DFT results

solid Fe(C5H4Br)2 (C5H4Br has SMILES Brc1ccc[cH-]1), molecular crystal, space group P21, 2 formula units per primitive cell by rev-vdW-DF2 => ρ$_{calc}$ 2.358 g/cm^3, unit-cell length along the unique axis 10.003 Å, lowest zone-center optical phonon frequency 27 1/cm
solid Ca(C13H22N)2 (C13H22N has SMILES Cc1c(C)c(CCN(C)C)[c-](C)c1C), hypothetical R$\bar{3}$c molecular crystal with 6 formula units in the primitive cell, packing taken from the Ba analog by rev-vdW-DF2 => ρ$_{calc}$ 1.157 g/cm^3, lattice constant a 17.119 Å, lattice constant c 43.246 Å